Simulation summary

## P42/mnm MgF2(101) on P63/mmc MoS2(0001)
r2SCAN+rVV10 results
work of interfacial separation: 0.284 J/m2
smallest cross-interface atomic separation: 3.00 Å
interface dipole (ID): 0.190 eV

## cubic ZnSe (110) on a rhombohedral Ba₃As₂O₈ (011̄2) substrate
r2SCAN+rVV10 results
work of interfacial separation: 0.886 J/m2
smallest cross-interface atomic separation: 2.02 Å
interface dipole (ID): 2.13 eV

## junction between ZnO and MgₓZn₁₋ₓO (x = 0.375), strained to Cd₀.₂₅Zn₀.₇₅O (0001)
HSE06 + SOC results
remark: this method failed a lab check: barrier for holes
valence band offset (ZnO relative to Mg₀.₃₇₅Zn₀.₆₂₅O): 0.251 eV

## cubic SrF₂ (111) deposited on trigonal MgI₂ (0001)
r2SCAN+rVV10 with HSE06 band edges results
valence band offset (SrF₂ relative to MgI₂): -2.50 eV
conduction band offset (SrF₂ relative to MgI₂): 2.43 eV